Simulation summary

Calculations on ordered LiGaSTe0.5Se0.5 [No. 5] with r²SCAN-L yield a mean electron mass of 0.35 m_e.
Calculations on SrLiBi [I41md] with PBEsol (remark: doubtful: the gap is so narrow that the bands may be inverted) yield a mean electron mass of 0.07 m_e.